Computed values

We ran r2SCAN on MoNb2NiTi2 (space group #99) and found that its density is 7.630 g/cm³, its mean distance to the nearest neighbour is 2.695 Å, its mean distance from Ti to its 14 nearest neighbours is 2.928 Å and its mean distance from Nb to its 14 nearest neighbours is 2.929 Å.

When a (10-11) slab of Ni7Ta6 (space group #166) (8.2 Å thick layer) is calculated with r2SCAN, the mean distance to the nearest neighbour is 2.501 Å, the distance between the film's outermost nuclei is 7.463 Å and the shortest distance between two atoms is 2.366 Å.

When a (010) slab of Ag2Cr2MnS6 (space group #12) (15.4 Å thick layer) is calculated with LDA (remark: doubtful: it includes the strain energy of another functional's geometry), the surface energy is 0.86 J/m2.

We ran vdW-DF-cx on a P dopant on a Se site (site 5 of 8) in PtSe8Sn2Ta (space group #156) (1 out of 32) (remark: doubtful: it includes the strain energy of another functional's geometry) and found that its substitution energy is 0.68 eV.

When a neutral Ga-site vacancy in AsGaIn5P5 (space group #156) (48 atoms per supercell) is calculated with r2SCAN (remark: doubtful: the moment doesn't fit the electron count, so bands are partly filled on this k-mesh), the net spin moment of the cell is 1.667 μB and the largest spin moment on one atom is 0.356 μB.

When the (110) surface of CuSnSb (space group F-43m) (6.9 Å film) is calculated with r2SCAN+SOC, the surface energy is 0.40 J/m2.

When a Pd dopant on a Nb site in IrNb3 (space group #223) (1 out of 24) is calculated with r2SCAN (remark: doubtful), the substitution energy is 0.63 eV.

When a neutral H interstitial in Ba2GaTe4 (space group #11) (28-atom supercell, referenced to the pure elements) is calculated with r2SCAN (remark: doubtful), the formation energy is 1.10 eV.

When CmO2 (space group #225) is calculated with r2SCAN (remark: doubtful), the density of states within about 0.4 eV of the Fermi level is 0.580 states/eV per atom and the spin polarisation near the Fermi level is 100 %.

When BaCo2Si2 (space group #139) is calculated with r2SCAN, the density of states within about 0.2 eV of the Fermi level is 0.322 states/eV per atom.

When a neutral Al-on-Li antisite in ordered LiIn0.5Al0.5Se2 (space group #121) (40-atom supercell, referenced to the pure elements) is calculated with PET-OMat-S (machine-learned potential), the formation energy is 2.17 eV.

We ran HSE06 on Ni2YZn3 (space group #191) and found that its density of states within about 0.4 eV of the Fermi level is 0.450 states/eV per atom.

When the (11-20) surface of LaSnSbO6 (space group P312) (8.0 Å film) is calculated with r2SCAN, the electron affinity is 4.34 eV.

We ran PBEsol on the (110) surface of In2GaAlSe6 (space group C2/c) (8.7 Å film) and found that its electron affinity is 4.51 eV.

When a Lu dopant on a Sn site in Cu3Au-type Ni3Sn (1 out of 8) is calculated with optB86b-vdW (remark: doubtful: it includes the strain energy of another functional's geometry), the substitution energy is -0.43 eV.

We ran r2SCAN on a (100) slab of AsF5ORb2 (space group #107) (8.9 Å thick layer) and found that its ionization potential is 6.51 eV.

We ran BEEF-vdW on Ga substituting for Ge in LaTaGe (space group P4/nmm) (1 in 8) and found that its density of states within about 0.4 eV of the Fermi level is 0.811 states/eV per atom.

When Pb substituting for Cu in MgCu2SiS4 (space group Pmn21) (1 in 8) is calculated with PBEsol, the substitution energy is 2.34 eV.

When a Nb dopant on a Zr site in Cu2GaZr (space group #194) (1 out of 8) is calculated with SevenNet-l3i5 (machine-learned potential), the substitution energy is 1.08 eV.

When a (100) slab of BaCo2Ge2 (space group #139) (9.9 Å thick layer) is calculated with HSE06, the density of states within about 0.2 eV of the Fermi level is 0.477 states/eV per atom.

We ran PET-OMat-S (machine-learned potential) on the (100) surface of Pd3AuIn (space group Cmcm) (6.9 Å film) and found that its surface energy is 1.06 J/m2.

When a N dopant on a S site (next to 1 Ca and 5 Sr) in ordered Sr0.75Ca0.25S (space group #65) (1 out of 16) is calculated with LDA, the net spin moment of the cell is 1 μB and the largest spin moment on one atom is 0.854 μB.

When a Pb dopant on a Ca site in CaInNSr (space group #63) (1 out of 8) is calculated with r2SCAN, the lattice constant a is 3.639 Å, the lattice constant b is 21.11 Å, the lattice constant c is 5.010 Å, the mean distance from the doped site to its 4 nearest neighbours is 2.478 Å and the change in volume per atom is -1.376 %.

We ran HSE06 on Pb substituting for Mg in MgRh2Bi4 (space group R-3m) (1 in 4) and found that its substitution energy is 0.93 eV.

When a (001) slab of CrF6La (space group #225) (4.2 Å thick layer) is calculated with r2SCAN, the largest spin moment on one atom is 2.458 μB.

When ordered Hg0.5Zn0.5S (space group #26) is calculated with HSE06, the computed band gap is 1.61 eV.

When Na substituting for Rb in α-RbN3 (space group I4/mcm) (1 in 8) is calculated with PET-OMAD-S (machine-learned potential), the substitution energy is 0.61 eV.

When FeNi5 (space group #123) is calculated with PBEsol, the magnetic moment is 0.93 μB/atom.

When In2MgSr8 (space group #71) is calculated with PET-OMat-S (machine-learned potential), the shear modulus (Hill average) is 8.53 GPa, the Young's modulus (Hill average) is 21.64 GPa, the Poisson's ratio (Hill average) is 0.268, the longitudinal speed of sound in a polycrystal is 2.810 km/s, the transverse speed of sound in a polycrystal is 1.582 km/s and the elastic Debye temperature is 150.4 K.

When a Ga dopant on a Sn site in K2NbO6Sn (space group #225) (1 out of 4) is calculated with r2SCAN+SOC (remark: doubtful: it includes the strain energy of another functional's geometry), the substitution energy is 1.97 eV.

We ran GW (G0W0@r2SCAN) on Cs3Rb2I5 (space group C2/m) and found that its computed band gap is 6.06 eV.

We ran HSEsol+SOC on the (10-10) surface of YSc2S3 (space group P-3m1) (9.6 Å film) (remark: doubtful: it includes the strain energy of another functional's geometry) and found that its surface energy is 1.26 J/m2.